formula  system  theory  remark  forward intrinsic coercive field (maximum-slope estimate from the switching path) [MV/cm]  intrinsic coercive field from the maximum slope of the switching path, backward [MV/cm]
ZrO2:Ba (Pca2₁, 3.12% cation-site substitution, 1.56% of O sites vacant for charge balance)  (111) epitaxial film, biaxial strain of +2%, alloy modelled by one Zr31BaO63 SQS, spatially uniform switching where the spacer layers turn polar and the polar layers turn into spacers  r2SCAN meta-GGA  the same calculation in r2SCAN+rVV10 missed its lab check; real films switch at far lower fields  6.6  6.3
wurtzite AlN with In on 8.33% of the cation sites  stress-free, one quasi-random Al44In4N48 cell, uniform polarization reversal through the layered hexagonal structure  DFT (PBEsol)  the same calculation in r2SCAN+rVV10 missed its lab check; real films switch at far lower fields  29.7  30.0
wurtzite GaN with 8.33% Gd on the cation sublattice  -1% biaxially strained (0001) film, disorder represented by a single Ga44Gd4N48 SQS, concerted polarization flip through the flat-layered hexagonal structure  r2SCAN meta-GGA  the same calculation in r2SCAN+rVV10 missed its lab check; real films switch at far lower fields  44.3  43.9
wurtzite GaN with Gd on 25% of the cation sites  stress-free, one quasi-random Ga36Gd12N48 cell, uniform polarization reversal through the layered hexagonal structure  DFT-LDA  the same calculation in r2SCAN+rVV10 missed its lab check; real films switch at far lower fields  28.2  26.6
wurtzite GaN with 33.3% Y on the cation sublattice  -1% biaxially strained (0001) film, disorder represented by a single Ga32Y16N48 SQS, concerted polarization flip through the flat-layered hexagonal structure  DFT (PBEsol)  the same calculation in r2SCAN+rVV10 missed its lab check; real films switch at far lower fields  28.8  29.6
polar orthorhombic (Pca21) Hf0.5Zr0.5O2 with Al on 6.25% of the cation sites and compensating vacancies on 1.56% of the O sites  (111) film at +1% biaxial strain, one quasi-random Hf15Zr15Al2O63 cell, uniform polarization reversal through the tetragonal structure  r2SCAN meta-GGA  the same calculation in r2SCAN+rVV10 missed its lab check; the tetragonal structure is distorted; real films switch at far lower fields  8.3  4.0
wurtzite AlN with 16.7% Ga on the cation sublattice  no applied stress, one quasirandom Al40Ga8N48 supercell, single-domain homogeneous reversal by way of the h-BN-type structure  DFT-LDA  the same calculation in r2SCAN+rVV10 missed its lab check; real films switch at far lower fields  33.2  33.2
wurtzite GaN with 16.7% Y on the cation sublattice  +1% biaxially strained (0001) film, disorder represented by a single Ga40Y8N48 SQS, concerted polarization flip through the flat-layered hexagonal structure  DFT (PBEsol)  the same calculation in r2SCAN+rVV10 missed its lab check; real films switch at far lower fields  31.7  32.0
wurtzite AlN with 8.33% Sc on the cation sublattice  +3% biaxially strained (0001) film, disorder represented by a single Al44Sc4N48 SQS, concerted polarization flip through the flat-layered hexagonal structure  DFT-LDA  the same calculation in r2SCAN+rVV10 missed its lab check; real films switch at far lower fields  17.0  17.0
wurtzite ZnO with Sr on 16.7% of the cation sites  stress-free, one quasi-random Zn40Sr8O48 cell, uniform polarization reversal through the layered hexagonal structure  DFT-LDA  the same calculation in r2SCAN+rVV10 missed its lab check; real films switch at far lower fields  19.5  18.3
wurtzite Ga0.75Sc0.25N with 12.5% La on the cation sublattice  no applied stress, one quasirandom Ga30Sc12La6N48 supercell, single-domain homogeneous reversal by way of the h-BN-type structure  r2SCAN meta-GGA  the same calculation in r2SCAN+rVV10 missed its lab check; real films switch at far lower fields  21.0  22.8
polar o-HfO2 with 6.25% of the cations replaced by Ti  ε = +2% (biaxial), (111) film, Hf30Ti2O64 SQS supercell, uniform P reversal, oxygen moving across the cation planes via a Pbcm structure  r2SCAN+rVV10  this method missed its lab check; real films switch at far lower fields  16.6  17.4
wurtzite AlN with 16.7% Lu on the cation sublattice  0% biaxially strained (0001) film, disorder represented by a single Al40Lu8N48 SQS, concerted polarization flip through the flat-layered hexagonal structure  DFT-LDA  the same calculation in r2SCAN+rVV10 missed its lab check; real films switch at far lower fields  30.5  30.3
polar orthorhombic (Pca21) HfO2 with Sm on 12.5% of the cation sites and compensating vacancies on 3.12% of the O sites  stress-free, one quasi-random Hf28Sm4O62 cell, uniform polarization reversal with oxygen crossing the cation planes, through Pbcm  r2SCAN meta-GGA  the same calculation in r2SCAN+rVV10 missed its lab check; real films switch at far lower fields  22.1  31.6
wurtzite GaN with 4.17% Gd on the cation sublattice  no applied stress, one quasirandom Ga46Gd2N48 supercell, single-domain homogeneous reversal by way of the h-BN-type structure  DFT-LDA  the same calculation in r2SCAN+rVV10 missed its lab check; real films switch at far lower fields  39.3  39.4
wurtzite ZnO with Mg on 16.7% of the cation sites  (0001) film at +2% biaxial strain, one quasi-random Zn40Mg8O48 cell, uniform polarization reversal through the layered hexagonal structure  DFT (PBEsol)  the same calculation in r2SCAN+rVV10 missed its lab check; real films switch at far lower fields  16.4  16.6
polar orthorhombic (Pca21) ZrO2 with Ga on 3.12% of the cation sites and Ta on 3.12% of the cation sites  stress-free, one quasi-random Zr30GaTaO64 cell, uniform polarization reversal with oxygen crossing the cation planes, through Pbcm  DFT-LDA  the same calculation in r2SCAN+rVV10 missed its lab check; real films switch at far lower fields  13.1  12.9
ZrO2:Mg (Pca2₁, 3.12% cation-site substitution, 1.56% of O sites vacant for charge balance)  (111) epitaxial film, biaxial strain of +2%, alloy modelled by one Zr31MgO63 SQS, spatially uniform switching where the spacer layers turn polar and the polar layers turn into spacers  DFT-LDA  the same calculation in r2SCAN+rVV10 missed its lab check; real films switch at far lower fields  7.9  5.2
ZrO2:Y (Pca2₁, 6.25% cation-site substitution, 1.56% of O sites vacant for charge balance)  (111) epitaxial film, biaxial strain of +1%, alloy modelled by one Zr30Y2O63 SQS, spatially uniform switching where the spacer layers turn polar and the polar layers turn into spacers  r2SCAN meta-GGA  the same calculation in r2SCAN+rVV10 missed its lab check; real films switch at far lower fields  6.4  4.7
wurtzite Al0.75Sc0.25N with 16.7% In on the cation sublattice  no applied stress, one quasirandom Al28Sc12In8N48 supercell, single-domain homogeneous reversal by way of the h-BN-type structure  r2SCAN+rVV10  this method missed its lab check; real films switch at far lower fields  20.8  21.3
polar orthorhombic HfO2 doped with 6.25% Al (cation-site basis) with both compensating (1.56%) and uncompensated (1.56%) vacancies on the O sites  stress-free, one Hf30Al2O62 SQS, homogeneous ferroelectric reversal along the tetragonal-mediated path  DFT-LDA  the same calculation in r2SCAN+rVV10 missed its lab check; the tetragonal structure is distorted; real films switch at far lower fields  14.5  8.7
polar orthorhombic (Pca21) ZrO2 with Gd on 6.25% of the cation sites, Ce on 3.12% of the cation sites and compensating vacancies on 1.56% of the O sites  stress-free, one quasi-random Zr29Gd2CeO63 cell, uniform polarization reversal with the polar and spacer layers swapping roles  r2SCAN meta-GGA  the same calculation in r2SCAN+rVV10 missed its lab check; real films switch at far lower fields  6.9  4.4
wurtzite AlN with 83.3% Ga on the cation sublattice  no applied stress, one quasirandom Ga40Al8N48 supercell, single-domain homogeneous reversal by way of the h-BN-type structure  DFT (PBEsol)  the same calculation in r2SCAN+rVV10 missed its lab check; real films switch at far lower fields  40.2  40.2
polar o-Hf0.5Zr0.5O2 with 6.25% of the cations replaced by Ge  (001) epitaxial film, biaxial strain of -2%, alloy modelled by one Hf15Zr15Ge2O64 SQS, spatially uniform switching where the spacer layers turn polar and the polar layers turn into spacers  r2SCAN meta-GGA  the same calculation in r2SCAN+rVV10 missed its lab check; real films switch at far lower fields  11.1  10.8